First-principles data

Formula & Space group & System & Theory & Result \\
\hline
W$_{3}$Ti$_{2}$ & - & slab cut parallel to the (0001) plane, approximately 9 Å thick, {111} in cubic notation, with aluminum replacing the outermost titanium & r2SCAN meta-GGA & WF 4.6 eV \\
ScLa$_{2}$ & R32, no. 155 & calcium replacing lanthanum (CaLa) (next to 6 La and 6 Sc), sublattice concentration 1/16 & HSE06 hybrid DFT & N(E) within ~0.4 eV of E$_{F}$ 1.273 states/eV per atom \\